{"compound": "amorphous In-Ga-Zn oxide (In:Ga:Zn = 2:1:1)", "system": "Ga atom (bonded to 4 O; 2.71 Å from the defect) at an O vacancy (charge +2; the missing O was bonded to 2 Ga and 1 Zn; nearest metals Ga at 1.8 Å, Zn at 1.9 Å, Ga at 2.7 Å, Ga at 2.7 Å and Ga at 3.4 Å)", "method": "HSE06 on r2SCAN geometries", "remark": "such values missed their lab check; a learned potential made the glass", "NQCC C_Q for Ga-71 [MHz]": 21.5}
{"compound": "hexagonal lanthanum oxide", "space_group": "No. 164", "system": "F_O–Si_La center, charge +2, on the O site with 6 La at 2.73 Å, atom: F with 5 La at 2.55 to 2.87 Å and 6 O at 2.94 to 3.23 Å, part of the defect", "method": "PBEsol ΔSCF on r2SCAN geometries", "remark": "such values missed their lab check, which had only other elements", "ΔEB(F 1s) relative to F_O (q = +1) [eV]": -0.22}
{"compound": "interfacial N dangling bond backed by three Ga, with F added, in Si3N4 on the polar faces of GaN", "system": "depth 1.0 Å in the GaN, N-polar (000-1) face against Si3N4, interface 2", "method": "HSE", "remark": "one site in one model; the site was built around H, so may be tight; a lower structure may be missing; the passivant doesn't stay bonded at the defect; the defect moves or rebonds away from this site; its depth differs with its charge; not checked against measurements", "binding energy of F relative to a free F atom (positive if bound), charge state -1 before and after binding [eV]": 2.40, "F binding energy Eb (free-atom reference, positive if bound, EF at GaN midgap) [eV]": 2.40, "F binding energy Eb (free-atom reference, positive if bound, EF at the GaN CBM) [eV]": 3.74}
{"compound": "monoclinic ZrO2 (-111) slab, initially bare and then modified by exchanging O for 2 Cl (0.8 per nm²)", "system": "recoil ejection of Cl from the surface, single trajectory, Cl bonded to 2 Zr atoms of the slab and 0.16 Å lower than the highest atom, given 6.208 eV of kinetic energy along the outward normal, 1.33 nm² supercell, T = 0 K", "method": "r2SCAN molecular dynamics", "Cl kinetic energy perpendicular to the surface at 85.04 fs [eV]": 1.69}
{"compound": "SiH2Cl adsorbed on Si-terminated IrSi(011) (axes b < a < c) precovered with 19.1 Ir per nm²", "system": "cell cross-section 1.57 nm^2", "method": "rev-vdW-DF2", "remark": "an adsorbed state may be short-lived", "nearest-neighbour Si_ads–Ir_surf distance [Å]": 2.30, "nearest-neighbour Cl_ads–Ir_surf distance [Å]": 2.69, "Si–H bond length in the adsorbate [Å]": 1.49, "Si–Cl bond length in the adsorbate [Å]": 2.17}
{"compound": "GaAs (gallium arsenide)", "system": "Zn_Ga–Li_i center, charge 0, C2v symmetry, local vibrational mode: the highest of 3", "method": "r²SCAN", "mode frequency (harmonic) [1/cm]": 402, "harmonic frequency calculated in the 64-atom host supercell with one k-point [1/cm]": 404, "vibrational frequency in the harmonic approximation with lithium-6 rather than lithium-7 in the defect centre [1/cm]": 430}
{"compound": "amorphous Ga-Zn-O with Ga:Zn = 5:1", "system": "random O atom, defect-free", "method": "r2SCAN with half a core hole", "remark": "such values missed their lab check; a learned potential made the glass", "⟨E_onset⟩ of O K-edge XAS over the 6 sites bound to 3 Ga and 1 Zn (σ = 0.25 Mb, 1 eV smearing, energy scale set by the measured ZnO peak) [eV]": 533.08, "mean O K-edge centroid energy for 64 sites (528–548 eV window, 1 eV broadening, calibrated against the experimental ZnO peak) [eV]": 539.31, "lowest of 64 site-resolved oxygen K-edge absorption centroids (taken from 528 to 548 eV, spectra broadened by 1 eV and calibrated to the experimental ZnO peak) [eV]": 538.47, "O K-edge absorption centroid (528–548 eV, 1 eV broadening, calibrated to the measured ZnO peak, maximum over 64 sites) [eV]": 540.17, "1σ(E_centroid) for O K-edge XAS over 64 sites [eV]": 0.27, "mean O K-edge absorption centroid energy of the 27 O atoms bonded to 2 Ga and 1 Zn (window 528–548 eV, broadening 1 eV, energy scale calibrated to the measured peak of ZnO) [eV]": 539.23}
{"compound": "amorphous In-Ga-O with In:Ga = 1:2", "system": "O atom (bonded to 3 Ga at 1.82 to 2.06 Å), melt-quench model no. 6, without defects", "method": "LAK on r2SCAN geometries", "remark": "such values missed their lab check; a learned potential made the glass; the sign means little, as η is near 1", "¹⁷O quadrupolar coupling constant C_Q [MHz]": -4.61}
{"compound": "clean C54 TiSi2(001) surface", "system": "Ti atom (bonded to 4 F, and to 2 Si of the surface) of intact adsorbed TiF4, adsorbed at a surface density of 0.64 × 10¹⁴ per cm²", "method": "r2SCAN ΔSCF on r2SCAN+rVV10 geometries", "remark": "its lab check passed, but had no case like this; the thin slab distorts; the surface is metastable, as it has a lower form; less sure for a transition metal in a compound", "ΔBE(Ti 2p3/2) vs. the substrate peak [eV]": 2.24, "Ti 2p3/2 initial-state shift vs. the substrate line [eV]": 2.56, "final-state component of the Ti 2p3/2 CLS (referenced to the substrate line) [eV]": -0.32}
{"compound": "ordered GeSe0.75S0.25", "space_group": "No. 2", "system": "Ta_Ge, ordered alloy, site 2i, nearest neighbors S ×1 and Se ×2, mean distance 2.53 Å, μ set to pure-element values", "method": "HSE", "remark": "a hybrid suits this metal reservoir poorly; not checked against measurements", "energy of defect formation with the Fermi level at the gap centre [eV]": 0.61, "most stable charge state with the Fermi level at midgap [e]": 0.00, "E_form at the VBM (q = +3) [eV]": -0.58, "E_form at the VBM (q = +2) [eV]": -0.49, "E_form at the VBM (q = +1) [eV]": -0.12, "E_form at the VBM (q = 0) [eV]": 0.61}
{"compound": "hydrogenated amorphous silicon, with 10% H (modelled as H12Si108)", "system": "reaction Si-H + CH3OH → Si-OCH3 + H2 of one molecule with one Si-H bond, at one 1.49 Å bond picked as typical, with the attacked Si bonded to 1 H and 3 Si, and the leaving H to 1 Si", "method": "r2SCAN+rVV10", "remark": "barely checked against measurements; a learned potential made the glass; probably about 0.2 eV too low, to judge by coupled cluster on molecules", "Ea (from the molecule's lowest state next to the bond) [eV]": 2.24}
{"compound": "Ti2N (dititanium nitride)", "space_group": "No. 136", "system": "Rh_N", "method": "r²SCAN", "magnetic moment on the Rh atom [Bohr magnetons]": 0, "relaxation volume [Å³]": 19.5, "shortest Rh-Ti interatomic distance [Å]": 2.24}
{"compound": "the reaction CHCHCCH* + O* → CHCCHC* + OH* on Ir(100)", "method": "harmonic transition-state theory on rev-vdW-DF2", "remark": "this method missed its lab check on barriers", "log10 of the forward rate constant in site⁻¹ s⁻¹ at 200 °C and unit coverages": 3.1, "log10 of the forward rate constant in site⁻¹ s⁻¹ at 300 °C and unit coverages": 4.8, "log10 of the forward rate constant in site⁻¹ s⁻¹ at 400 °C and unit coverages": 6.0, "log10 of the reverse reaction rate per site in s⁻¹ at unit coverages and 300 °C": 6.0}
{"compound": "near-interface N_O in an a-HfO2/a-SiO2 stack", "system": "0.7 Å into the amorphous HfO2 from interface 1, at a site bonded to 1 Hf + 1 Si, Fermi level at the VBM of amorphous HfO2, against N2 molecules and O2 molecules", "method": "r²SCAN", "remark": "one site in one model; not checked against measurements", "ΔHf (q = +1) [eV]": 4.67, "ΔHf (q = 0) [eV]": 5.38, "ΔHf (q = -1) [eV]": 6.22}
{"compound": "the reaction 2 HfSi(s) + SiH2I2(g) → 3/2 HfSi2(s) + 1/2 HfI4(g) + H2(g)", "method": "r2SCAN+rVV10//rev-vdW-DF2", "remark": "this method missed its lab check, putting depositions too far uphill", "reaction energy (electronic) [eV]": -0.55, "Gibbs free energy of reaction at 200 °C and 1 bar partial pressure of each gas [eV]": -0.79, "Gibbs free energy of reaction at 300 °C and 1 bar partial pressure of each gas [eV]": -0.83, "Gibbs free energy of reaction at 400 °C and 1 bar partial pressure of each gas [eV]": -0.88}
{"compound": "bare bixbyite In2O3(111)", "system": "surface In atom (bonded to 6 O; 1.0 Å below the adsorbate-free surface's top heavy atom) beside reacted WF6 (split into F5W (on In and O) and F (on In)), coverage 0.56 per nm²", "method": "r2SCAN+rVV10", "remark": "other products may be lower", "smallest bond length d(In–O) [Å]": 2.09, "longest In–O bond [Å]": 2.31}
{"compound": "rutile titanium dioxide", "space_group": "No. 136", "system": "Ir_Ti, charge +1, spin 1, about D2h symmetry, nucleus: O with 3 Ti at 1.94 to 1.98 Å, 4.57 Å from the atom with the most spin, mean of 8 alike", "method": "DD-PBE0 on HSE06 geometries", "isotropic part of the ¹⁷O hyperfine tensor [MHz]": -0.19, "¹⁷O dipolar hyperfine coupling T (A∥ = a_iso + 2T) [MHz]": -0.42, "Voronoi atomic spin population ρ [electrons]": 0.004}
{"compound": "amorphous In-Ga oxide (In:Ga = 1:5)", "system": "In atom (bonded to 6 O; 3.29 Å from the defect) at interstitial H (charge +1; as a hydroxyl; nearest metals Ga at 2.3 Å, Ga at 2.5 Å, Ga at 2.6 Å, Ga at 2.7 Å and Ga at 2.9 Å)", "method": "r²SCAN", "remark": "not checked against measurements; a learned potential made the glass; without the cell's charged background, about 0.2 eV higher per unit of positive charge; with the core hole its sign may differ", "initial-state contribution to the In 1s binding energy shift from the average over In atoms in the defect-free film [eV]": -0.27, "initial-state In 1s core-level binding energy shift relative to the same atom in the defect-free structure [eV]": 0.17}
{"compound": "interstitial Ga in amorphous La2O3", "system": "q = +3, EF = Eg/2 above the VBM, average of the lowest-energy sites of all cells", "method": "r²SCAN", "remark": "not checked against measurements; a learned potential made the glass; the glass settled further in some cells", "solution energy referenced to bulk Ga [eV]": -1.46, "solution energy with a gas-phase Ga atom as reference [eV]": -4.30}
{"compound": "free-standing (101) slab of tetragonal (P42/nmc) ZrO2 with 6 cation layers", "system": "bare slab with 2 Dy replacing Zr in the second cation layer and 1 oxygen vacancy per 45 Å² in-plane cell, indices in the 3.6 × 3.6 × 5.2 Å basis", "method": "LDA on r2SCAN+rVV10 geometries", "remark": "the same calculation in r2SCAN+rVV10 missed its lab check; the doped film is only metastable with the dopants in the middle", "Dy dopant segregation energy referenced to the mid-film position, negative for favorable segregation [eV per Dy]": -0.405}
{"compound": "Si3H8(a) → SiH3SiH2SiH2(a) + H(a) on Si-terminated NbSi2(10-12) predosed to a coverage of 16.3 F atoms/nm²", "system": "cell cross-section 1.53 nm^2", "method": "r2SCAN+rVV10//rev-vdW-DF2", "remark": "the same calculation in rev-vdW-DF2 missed its lab check on clean surfaces' barriers; the layer has a lower arrangement that the search missed; the barrier may be far too high, as the path may not begin at the reactant's lowest pose; the surface itself rearranges; counts from the reactant's rearranged layer; the top may be too high, as its layer is in a higher form than the reactant's; may include a further rebuilding of the surface", "energy of the activated complex relative to the reactant in the gas phase [eV]": 1.65}
{"compound": "the gas-phase dissociative electron attachment e⁻ + Si(OMe)3(dmp) → Si(OMe)3⁻ + dmp", "system": "dmp: 3-dimethylaminopropyl", "method": "r2SCAN-D4//ωB97X-D3(BJ)", "remark": "not checked against measurements", "thermochemical onset at 0 K [eV]": 2.43}
{"compound": "gaseous Ge(dmae)2", "system": "name: bis(2-dimethylaminoethoxo)germanium", "method": "r2SCAN-D4//ωB97X-D3(BJ)", "remark": "not checked against measurements; the ion is at best metastable", "EA_ad (rearranged anion structure) [eV]": -0.47, "vertical detachment energy of the rearranged anion [eV]": 0.86}
{"compound": "Ta5N6", "space_group": "No. 193", "system": "interstitial Mo (Mo_i) diffusion", "method": "r²SCAN", "net atomic charge of Mo from Bader analysis, lowest-energy state [e]": 1.18, "local magnetic moment on Mo in the most stable configuration [Bohr magnetons]": 0, "ΔV_rel (ground state) [Å³]": 7.7, "d_min(Mo-N) in the lowest-energy configuration [Å]": 2.13, "d_min(Mo-Ta) in the lowest-energy configuration [Å]": 2.69}
{"compound": "CoAl", "space_group": "Pm-3m", "system": "P trapped at a vacancy of Al", "method": "RPBE on rescaled r2SCAN geometries", "remark": "not checked against measurements; run without spin, though r2SCAN would give the crystal moments; the small cell strains the interstitial, raising its energy", "common logarithm of the vacancy content per matrix atom that puts half of the P in P–vacancy complexes at 100 °C": -95.9, "common logarithm of the vacancy content per matrix atom that puts half of the P in P–vacancy complexes at 400 °C": -53.1, "common logarithm of the vacancy content per matrix atom that puts half of the P in P–vacancy complexes at 800 °C": -33.2}
{"compound": "substitutional Cl on the O site in amorphous In-Zn-O (In:Zn = 1:3)", "system": "site-averaged value", "method": "r2SCAN + transition-state theory", "remark": "a learned potential made the glass; not checked against measurements; a lower hop is often missed; one hop doesn't show how mobile it is", "log10 of the Cl hopping rate in s⁻¹ over the lowest barrier, charge state +1, at 100 °C": -13.1, "log10 of the Cl hopping rate in s⁻¹ over the lowest barrier, charge state +1, at 250 °C": -5.6, "log10 of the Cl hopping rate in s⁻¹ over the lowest barrier, charge state +1, at 400 °C": -1.5}
{"compound": "Ti(CH3)Cl3 adsorbed on Si/Ti-terminated Ti5Si3(0001)", "method": "r2SCAN+rVV10//rev-vdW-DF2", "remark": "the same calculation in rev-vdW-DF2 missed its lab check on binding energies; run without spin, with rev-vdW-DF2's change with spin added; the program warned about an electronic state; some starts fell apart, so it may be short-lived", "harmonic Gibbs free energy of adsorption at 10 Pa and 200 °C [eV]": -1.55, "harmonic Gibbs free energy of adsorption at 10 Pa and 300 °C [eV]": -1.26, "harmonic Gibbs free energy of adsorption at 10 Pa and 400 °C [eV]": -0.98}
{"compound": "otherwise H-passivated Si(110) surface", "system": "reaction AsH2* + H* → AsH* + H2(g) (elimination from an adsorbed fragment; the group's H leaves with the other site's H) at two bonded surface atoms (Ge-AsH2 and Ge-H), slab area 1.25 nm² per cell", "method": "rev-vdW-DF2//r2SCAN+rVV10", "remark": "not checked against measurements; its electronic state is in doubt", "activation energy [eV]": 1.56, "overall kinetic barrier (largest E_later − E_earlier over all pairs of states, counting desorption) [eV]": 1.70}
{"compound": "α-cristobalite SiO2(101) with 4.9 NH2 per nm²", "system": "etch step (*O)2SiF2 + HF(g) + H2O(g) → (*O)SiF3 + *OH + H2O(g) (HF breaking the Si-O back bond, with H2O as the proton's relay; once the site has reacted with 1 HF), 1.63 nm² cell", "method": "r2SCAN+rVV10", "remark": "the surface is metastable, as it has a lower form", "outward dipole difference per cell, μ_final − μ_initial, between the surfaces after and before the step, with any gaseous product desorbed [e Å]": -0.01}
{"compound": "AlN (aluminum nitride)", "system": "Pt_Al, Q = +2, S = 1/2, point group ~Cs", "method": "HSE", "net unpaired spin on all aluminum atoms combined [electrons]": 0.04, "net unpaired spin on all nitrogen atoms combined [electrons]": 0.55, "net unpaired spin on all platinum atoms combined [electrons]": 0.41}
{"compound": "wurtzite polymorph of GaN with P substituting for 2.08 of every 100 anions", "system": "σ = 0, Ga48PN47 cell, uniform +P → layered hexagonal → −P switching", "method": "r2SCAN+rVV10", "remark": "this method missed its lab check; real films switch at far lower fields", "intrinsic coercive field from the maximum slope of the switching path, forward [MV/cm]": 39.2, "intrinsic coercive field from the maximum slope of the switching path, backward [MV/cm]": 38.9}
{"compound": "product complex of the gas-phase silylation Sc(Me-amd)Cp2 + SiH4 → Sc(Me-amd)(SiH3)Cp + CpH", "system": "singlet; Me-amd: N,N'-dimethylacetamidinate", "method": "ωB97X-D3(BJ)", "entropy difference ΔS vs. free reactants (298 K, 1 bar) [J/(mol K)]": -135.1, "Hirshfeld charge of the first reactant fragment [e]": 0.27}